DFT results

Crystal & Case & Functional & Remark & A$_{iso}$(¹³⁹La) [MHz] & Lanthanum-139 axial hyperfine parameter b (with A∥ = a + 2b) [MHz] \\
\hline
A-type lanthanum(III) oxide & chromium substitutional on lanthanum, charge -2, spin 5/2, about C1 symmetry, nucleus: La with 8 O at 2.35 to 2.92 Å, 5.52 Å from the atom with the most spin & DD-PBE0 on HSE06 geometries & hardly checked against measurements for such a metal; this charge is never the stable one; the ground state is unsure; the isotropic part lacks core polarization & 2.31 & 0.27 \\